Simulation summary

| crystal | case | method | bond length r(H–H) in the defect center [Å] | total spin magnetic moment [Bohr magnetons] |
|---|---|---|---|---|
| wurtzite gallium(III) nitride | interstitial H atom neighboring an interstitial H atom, charge state 0, C_3v symmetry | DFT (r2SCAN) | 0.728 | 0 |